Simulation summary

r2SCAN+U+rVV10 run on NbVCl₆ [#162] finished: VBM offset between the two spin channels = 0.45 eV, opposite-spin CBM relative to the overall CBM = 0.30 eV
r2SCAN+rVV10 run on C₁₈H₂₀CuN₄O₆ [#2] finished: VBM offset between the two spin channels = 0.56 eV, opposite-spin CBM relative to the overall CBM = 0.69 eV
r2SCAN+rVV10 run on Rb₂KGdCl₆ [#225] finished: VBM offset between the two spin channels = 0.00 eV, opposite-spin CBM relative to the overall CBM = 0.81 eV
r2SCAN+U+rVV10 run on CsCoRhCl₆ [#5] finished: VBM offset between the two spin channels = 0.04 eV, opposite-spin CBM relative to the overall CBM = 0.01 eV
r2SCAN+U run on KNa2CeI6 [R3] finished: VBM offset between the two spin channels = 0.57 eV, opposite-spin CBM relative to the overall CBM = 0.89 eV
r2SCAN+U run on RbCeSn₂Cl₈ [#12] finished: VBM offset between the two spin channels = 0.76 eV, opposite-spin CBM relative to the overall CBM = 0.78 eV
r2SCAN+U run on NaNpTaO₆ [#163] finished: VBM offset between the two spin channels = 0.28 eV, opposite-spin CBM relative to the overall CBM = 0.20 eV
r2SCAN+U run on Sr₃YFe₂O₈ [#8] finished: VBM offset between the two spin channels = 0.75 eV, opposite-spin CBM relative to the overall CBM = 0.74 eV
r2SCAN run on Li₂EuYF₈ [#82] finished: VBM offset between the two spin channels = 1.43 eV, opposite-spin CBM relative to the overall CBM = 3.75 eV
r2SCAN+U run on CrWO4 [Cmmm] finished: VBM offset between the two spin channels = 0.31 eV, opposite-spin CBM relative to the overall CBM = 0.48 eV
r2SCAN+rVV10 run on Ba₂NpSnS₆ [#14] finished: VBM offset between the two spin channels = 0.53 eV, opposite-spin CBM relative to the overall CBM = 0.27 eV
r2SCAN run on Yb₂Sn₂O₇ pyrochlore finished: VBM offset between the two spin channels = 0.16 eV, opposite-spin CBM relative to the overall CBM = 2.62 eV
r2SCAN+U run on VWO₄ [#33] finished: VBM offset between the two spin channels = 2.78 eV, opposite-spin CBM relative to the overall CBM = 0.74 eV
r2SCAN+rVV10 run on RbUH₂Br₈ [#2] finished: VBM offset between the two spin channels = 0.42 eV, opposite-spin CBM relative to the overall CBM = 0.39 eV
r2SCAN+rVV10 run on Rb₂CrTiS₄ [#70] finished: VBM offset between the two spin channels = 1.66 eV, opposite-spin CBM relative to the overall CBM = 0.40 eV
r2SCAN run on Ce3CuGeS7 [P63] finished: VBM offset between the two spin channels = 1.02 eV, opposite-spin CBM relative to the overall CBM = 0.30 eV
r2SCAN run on Na₃Th₂PuN₆ [#12] finished: VBM offset between the two spin channels = 0.13 eV, opposite-spin CBM relative to the overall CBM = 0.26 eV
r2SCAN+U run on CeMn(PO₄)₂ [#164] finished: VBM offset between the two spin channels = 0.96 eV, opposite-spin CBM relative to the overall CBM = 0.18 eV
r2SCAN run on EuMgNiH₄ [#198] finished: VBM offset between the two spin channels = 1.06 eV, opposite-spin CBM relative to the overall CBM = 0.36 eV
r2SCAN+U run on Mn₂Cm₃Sb₃O₁₄ [#166] finished: VBM offset between the two spin channels = 0.59 eV, opposite-spin CBM relative to the overall CBM = 0.14 eV
r2SCAN run on CaGd₂B₁₀O₁₉ [#5] finished: VBM offset between the two spin channels = 0.06 eV, opposite-spin CBM relative to the overall CBM = 2.10 eV
r2SCAN+U run on Li₄Ni₅Co₃O₁₆ [#8] finished: VBM offset between the two spin channels = 0.63 eV, opposite-spin CBM relative to the overall CBM = 0.26 eV
r2SCAN+U run on K₂TlCeCl₆ [#14] finished: VBM offset between the two spin channels = 1.49 eV, opposite-spin CBM relative to the overall CBM = 0.83 eV
r2SCAN+U run on CdNpF₆ [#225] finished: VBM offset between the two spin channels = 2.04 eV, opposite-spin CBM relative to the overall CBM = 0.41 eV
r2SCAN+U run on Cr₄OF₁₁ [#1] finished: VBM offset between the two spin channels = 2.05 eV, opposite-spin CBM relative to the overall CBM = 2.26 eV
r2SCAN+U run on Rb₂Co[B₆O₇(OH)₆]₂·4H₂O [#2] finished: VBM offset between the two spin channels = 0.26 eV, opposite-spin CBM relative to the overall CBM = 1.30 eV
r2SCAN+U run on FeCr₂V₃(PO₄)₆ [#1] finished: VBM offset between the two spin channels = 0.09 eV, opposite-spin CBM relative to the overall CBM = 0.00 eV
r2SCAN run on CeEr₃S₆ [#11] finished: VBM offset between the two spin channels = 0.84 eV, opposite-spin CBM relative to the overall CBM = 0.13 eV
r2SCAN+U run on Ca2FeNb2O8 [C2/c] finished: VBM offset between the two spin channels = 1.03 eV, opposite-spin CBM relative to the overall CBM = 0.13 eV
r2SCAN+U+rVV10 run on KSrMnCl₆ [#15] finished: VBM offset between the two spin channels = 0.43 eV, opposite-spin CBM relative to the overall CBM = 2.68 eV
r2SCAN+U run on CsTl₂UCl₆ [#146] finished: VBM offset between the two spin channels = 2.44 eV, opposite-spin CBM relative to the overall CBM = 0.04 eV
r2SCAN+U run on CaVF₆ [#12] finished: VBM offset between the two spin channels = 2.73 eV, opposite-spin CBM relative to the overall CBM = 0.72 eV